Calculations on the band of the Ru-C stretch of CH bonded to two C and Ru (mixed with the skeletal bend at CH bonded to two C and Ru; one mode per cell) at the reacting site after the step RuCp2 → Ru(C5H5)* + C5H5* on Ru(0001) with 0.25 ML of O in hcp hollows, (2×2) (simulation cell of 1.0 nm²) with rev-vdW-DF2 (remark: not checked against measurements; another conformer than in r2SCAN+rVV10; the product may have lower forms) yield an infrared intensity per cell for polarization perpendicular to the surface of 0.0 km/mol. With PBEsol, we obtain for the band of the bend of OH bonded to Si (mixed with the Si-O stretch of OH bonded to Si; motion of the slab's own bonds; the lower in wavenumber of 2 such; 3 modes per cell) at the reacting site after the step B-O-H* + HfCl4 → B-O-HfCl3* + HCl (earlier: BCl3 binds at O-H and loses Cl as HCl, then H2O replaces the grafted group's Cl with OH, releasing HCl (twice)) on α-cristobalite SiO2(101) with 4.9 single silanols per nm² (1.6 nm² cell) (remark: not checked against measurements; the product may have lower forms) an infrared intensity per cell for polarization perpendicular to the surface of 140 km/mol. Calculations on the band of the B-F stretch of F bonded to B (one mode per cell) at the reacting site before the step F* + BF2* → BF3 (earlier: BF3 dissociates at its bond to F) on bare (110)-oriented Mo (simulation cell of 1.1 nm²) with r2SCAN+rVV10 (remark: not checked against measurements) yield an infrared intensity per cell for polarization perpendicular to the surface of 85 km/mol. With r2SCAN+rVV10, we obtain for the band of the antisymmetric Si-N stretch of NH bonded to two Si (one mode per cell) at the reacting site before the step N-H* + Hf(NEtMe)4 → N-Hf(NEtMe)3* + HNEtMe on β-Si3N4(0001) (NH2: 6.0 nm⁻², NH: 6.0 nm⁻²) (simulation cell of 1.5 nm²) (remark: not checked against measurements; less sure, as it couples to atoms that were held) an infrared intensity per cell for polarization perpendicular to the surface of 3.3 km/mol. Calculations on the band of the bend of OH bonded to Ga and In (mixed with the bend of OH bonded to two Zn; the 4th highest in wavenumber of 4 such; 2 modes per cell) at the reacting site before the step O-SiH2(NEt2)* + H2O → O-SiH2(OH)* + HNEt2 (earlier: SiH2(NEt2)2 binds at O-H and loses NEt2 as HNEt2) on amorphous InGaZnO4 with a surface OH density of 6.9 nm⁻² (simulation cell of 1.2 nm²) with rev-vdW-DF2 (remark: not checked against measurements; one small patch, and a learned potential made the glass) yield an infrared intensity per cell for polarization perpendicular to the surface of 18 km/mol. With rev-vdW-DF2, we obtain for the band of the skeletal bend at N bonded to two C and two Ga (mixed with the skeletal bend at Ga bonded to four N; rock of CH3 bonded to N; the higher in wavenumber of 2 such; one mode per cell) at the reacting site after the step Hf(NMe2)4 → Hf(NMe2)3* + NMe2* on bare (10-10) facet of GaN (simulation cell of 1.0 nm²) (remark: not checked against measurements; the product may have lower forms) an infrared intensity per cell for polarization perpendicular to the surface of 2.3 km/mol. Calculations on the band of the antisymmetric deformation of CH3 bonded to N (mixed with the umbrella of CH3 bonded to N; the higher in wavenumber of 2 such; 2 modes per cell) at the reacting site after the step SiMe3(NMe2) → SiMe3* + NMe2* on clean (-111) facet of m-ZrO2 (simulation cell of 1.3 nm²) with PBEsol (remark: not checked against measurements; the product may have lower forms) yield an infrared intensity per cell for polarization perpendicular to the surface of 5.2 km/mol. Calculations on the band of the umbrella of CH3 bonded to O (mixed with the antisymmetric deformation of CH3 bonded to O; 2 modes per cell) at the reacting site after the step O-H* + SiPh(OMe)3 → O-SiPh(OMe)2* + MeOH on hydroxylated α-Al2O3(0001) surface with 15.3 bridging OH groups per nm² (simulation cell of 1.4 nm²) with PBEsol (remark: not checked against measurements; the product may have lower forms; rough, from few k-points) yield a sum of the two in-plane components of the infrared intensity per cell of 6.3 km/mol. With PBEsol, we obtain for the band of the W-O stretch of O bonded to Hf and three W (the 2nd highest in wavenumber of 3 such; one mode per cell) at the reacting site after the step HfCl4 → HfCl3* + Cl* on θ_O = 0.5 ML on W(110), threefold hollow sites, (2×1) (simulation cell of 1.1 nm²) (remark: not checked against measurements; the product may have lower forms) an infrared intensity per cell for polarization perpendicular to the surface of 1.0 km/mol. Calculations on the band of the Ge-H stretch of GeH bonded to three Si (one mode per cell) at the reacting site after the step O-H* + SiMe3(NMe2) → O-SiMe3* + HNMe2 on Si0.5Ge0.5(100), dimers OH-terminated on Si and H-terminated on Ge, alternating sides along the row (simulation cell of 1.2 nm²) with PBEsol (remark: not checked against measurements; one random arrangement of the alloy; the product may have lower forms; rough, from few k-points) yield a sum of the two in-plane components of the infrared intensity per cell of 37 km/mol. With PBEsol, we obtain for the band of the rock of CH3 bonded to C (mixed with the skeletal bend at Mo bonded to three N and Si; skeletal bend at C bonded to three C and N; the 4th highest in wavenumber of 5 such; one mode per cell) at the reacting site after the step Si-H* + Mo(NtBu)2(NMe2)2 → Si-Mo(NtBu)2(NMe2)* + HNMe2 on Si(100)-(2×1), with one H on each dimer atom (1.2 nm² cell) (remark: not checked against measurements; the product may have lower forms; rough, from few k-points) a sum of the two in-plane components of the infrared intensity per cell of 0.2 km/mol. With PBEsol, we obtain for the band of the torsion of CH3 bonded to N (mixed with the skeletal bend at Hf bonded to three N and S; 2 modes per cell) at the reacting site after the step S-H* + Hf(NMe2)4 → S-Hf(NMe2)3* + HNMe2 on SH/H-terminated Ge(100)-(2×1) (one of each per dimer, all SH on the same side of the dimer row) (simulation cell of 1.3 nm²) (remark: not checked against measurements; the product may have lower forms; rough, from few k-points) a sum of the two in-plane components of the infrared intensity per cell of 28 km/mol. With r2SCAN+rVV10, we obtain for the band of the Mo-O stretch of O bonded to Ir and Mo (one mode per cell) at the reacting site after the step MoO2Cl2 → MoOCl2* + O* on bare (111)-oriented Ir (simulation cell of 1.0 nm²) (remark: not checked against measurements; the product may have lower forms) an infrared intensity per cell for polarization perpendicular to the surface of 1.1 km/mol.